C10H9Cl2NO3 (P-1) was studied in r2SCAN + SOC, where its SOC-induced valence-band spin splitting equals 0.00 meV, its valence-band spin-splitting coefficient α equals 0.00 eV Å, its conduction band spin-splitting energy equals 0.00 meV and its coefficient α of the linear-in-k spin splitting in the conduction band equals 0.00 eV Å. Within r2SCAN + SOC, C$_{16}$H$_{12}$O$_2$S$_2$ (P2$_1$/c, no. 14) is found to have a SOC-induced valence-band spin splitting of 0.00 meV, a valence-band spin-splitting coefficient α of 0.00 eV Å, a conduction band spin-splitting energy of 0.00 meV and a coefficient α of the linear-in-k spin splitting in the conduction band of 0.00 eV Å. Within r2SCAN + SOC, NaCeO(AsO$_4$) (C2/c, no. 15) is found to have a SOC-induced valence-band spin splitting of 0.00 meV, a valence-band spin-splitting coefficient α of 0.00 eV Å, a conduction band spin-splitting energy of 0.00 meV and a coefficient α of the linear-in-k spin splitting in the conduction band of 0.00 eV Å. Ca$_{10}$V$_3$O$_{12}$(PO$_4$)$_3$F$_2$ (P-6, no. 174) was studied in r2SCAN + SOC, where its SOC-induced valence-band spin splitting equals 0.00 meV and its conduction band spin-splitting energy equals 0.00 meV. Within r2SCAN + SOC, Ra$_3$SrCa$_2$Mo$_2$O$_{12}$ (P-4m2, no. 115) is found to have a SOC-induced valence-band spin splitting of 0.00 meV and a conduction band spin-splitting energy of 0.00 meV. Cs2HgSnCl6 (Fm-3m) was studied in r2SCAN + SOC, where its SOC-induced valence-band spin splitting equals 0.00 meV, its valence-band spin-splitting coefficient α equals 0.00 eV Å, its conduction band spin-splitting energy equals 0.00 meV and its coefficient α of the linear-in-k spin splitting in the conduction band equals 0.00 eV Å. Na$_2$LiP (P6$_3$/mmc, no. 194) was studied in r2SCAN + SOC, where its SOC-induced valence-band spin splitting equals 0.00 meV, its valence-band spin-splitting coefficient α equals 0.00 eV Å, its conduction band spin-splitting energy equals 0.00 meV and its coefficient α of the linear-in-k spin splitting in the conduction band equals 0.00 eV Å. C$_5$H$_4$AgF$_3$N$_2$O$_3$S (C2/c, no. 15) was studied in r2SCAN + SOC, where its SOC-induced valence-band spin splitting equals 0.00 meV, its valence-band spin-splitting coefficient α equals 0.00 eV Å, its conduction band spin-splitting energy equals 0.00 meV and its coefficient α of the linear-in-k spin splitting in the conduction band equals 0.00 eV Å. Within r2SCAN + SOC, Sr4Te2SeS (P2/m) is found to have a SOC-induced valence-band spin splitting of 0.00 meV, a valence-band spin-splitting coefficient α of 0.00 eV Å, a conduction band spin-splitting energy of 0.00 meV and a coefficient α of the linear-in-k spin splitting in the conduction band of 0.00 eV Å. Within r2SCAN + SOC, Hf2ZrN4 (Cmcm) is found to have a SOC-induced valence-band spin splitting of 0.00 meV, a valence-band spin-splitting coefficient α of 0.00 eV Å, a conduction band spin-splitting energy of 0.00 meV and a coefficient α of the linear-in-k spin splitting in the conduction band of 0.00 eV Å. InNb3O9 (P21) was studied in r2SCAN + SOC, where its SOC-induced valence-band spin splitting equals 1 meV, its conduction band spin-splitting energy equals 0.00 meV and its coefficient α of the linear-in-k spin splitting in the conduction band equals 0.05 eV Å. Lu$_6$SeO$_{12}$ (R-3, no. 148) was studied in r2SCAN + SOC, where its SOC-induced valence-band spin splitting equals 0.00 meV, its valence-band spin-splitting coefficient α equals 0.00 eV Å, its conduction band spin-splitting energy equals 0.00 meV and its coefficient α of the linear-in-k spin splitting in the conduction band equals 0.00 eV Å. Within r2SCAN + SOC, Rb$_2$NiS$_2$ (Immm, no. 71) is found to have a SOC-induced valence-band spin splitting of 0.00 meV, a valence-band spin-splitting coefficient α of 0.00 eV Å, a conduction band spin-splitting energy of 0.00 meV and a coefficient α of the linear-in-k spin splitting in the conduction band of 0.00 eV Å. SrBiSe$_2$F (P4/nmm, no. 129) was studied in r2SCAN + SOC, where its SOC-induced valence-band spin splitting equals 0.00 meV, its valence-band spin-splitting coefficient α equals 0.00 eV Å, its conduction band spin-splitting energy equals 0.00 meV and its coefficient α of the linear-in-k spin splitting in the conduction band equals 0.00 eV Å. K$_2$GeTeO$_6$ (R3, no. 146) was studied in r2SCAN + SOC, where its SOC-induced valence-band spin splitting equals 6 meV and its conduction band spin-splitting energy equals 0.00 meV. Within r2SCAN + SOC, Na4TlRh3O8 (R-3m) is found to have a SOC-induced valence-band spin splitting of 0.00 meV, a valence-band spin-splitting coefficient α of 0.00 eV Å, a conduction band spin-splitting energy of 0.00 meV and a coefficient α of the linear-in-k spin splitting in the conduction band of 0.00 eV Å. AgTaTeO$_6$ (P-31c, no. 163) was studied in r2SCAN + SOC, where its SOC-induced valence-band spin splitting equals 0.00 meV, its valence-band spin-splitting coefficient α equals 0.00 eV Å, its conduction band spin-splitting energy equals 0.00 meV and its coefficient α of the linear-in-k spin splitting in the conduction band equals 0.00 eV Å. CaMgPuO$_6$ (P-31c, no. 163) was studied in r2SCAN + SOC, where its SOC-induced valence-band spin splitting equals 0.00 meV, its valence-band spin-splitting coefficient α equals 0.00 eV Å, its conduction band spin-splitting energy equals 0.00 meV and its coefficient α of the linear-in-k spin splitting in the conduction band equals 0.00 eV Å. pabstite (BaSnSi3O9) was studied in r2SCAN + SOC, where its SOC-induced valence-band spin splitting equals 6 meV and its conduction band spin-splitting energy equals 0.00 meV. SrBeZr2N4 (Cmcm) was studied in r2SCAN + SOC, where its SOC-induced valence-band spin splitting equals 0.00 meV, its valence-band spin-splitting coefficient α equals 0.00 eV Å, its conduction band spin-splitting energy equals 0.00 meV and its coefficient α of the linear-in-k spin splitting in the conduction band equals 0.00 eV Å. (C$_{10}$H$_6$)(C$_8$H$_4$N$_2$) (P-1, no. 2) was studied in r2SCAN + SOC, where its SOC-induced valence-band spin splitting equals 0.00 meV, its valence-band spin-splitting coefficient α equals 0.00 eV Å, its conduction band spin-splitting energy equals 0.00 meV and its coefficient α of the linear-in-k spin splitting in the conduction band equals 0.00 eV Å. Within r2SCAN + SOC, La$_2$(HPO$_3$)$_3$·2H$_2$O (P-1, no. 2) is found to have a SOC-induced valence-band spin splitting of 0.00 meV, a valence-band spin-splitting coefficient α of 0.00 eV Å, a conduction band spin-splitting energy of 0.00 meV and a coefficient α of the linear-in-k spin splitting in the conduction band of 0.00 eV Å. SnGe2S6 (C2/c) was studied in r2SCAN + SOC, where its SOC-induced valence-band spin splitting equals 0.00 meV, its valence-band spin-splitting coefficient α equals 0.00 eV Å, its conduction band spin-splitting energy equals 0.00 meV and its coefficient α of the linear-in-k spin splitting in the conduction band equals 0.00 eV Å. KSrP (Pnma, no. 62) was studied in r2SCAN + SOC, where its SOC-induced valence-band spin splitting equals 0.00 meV, its valence-band spin-splitting coefficient α equals 0.00 eV Å, its conduction band spin-splitting energy equals 0.00 meV and its coefficient α of the linear-in-k spin splitting in the conduction band equals 0.00 eV Å.